Simulation summary

We ran r²SCAN+rVV10 on one Pt atom on free-standing monolayer 1H-MoS2 with two S vacancies, one in each face and as close as they can be, at 6% biaxial tension (at its deepest site) (remark: the spin state depends on the k-mesh) and found that its Hirshfeld magnetic moment of Pt is 0.02 Bohr magnetons and its total magnetisation is 2 Bohr magnetons.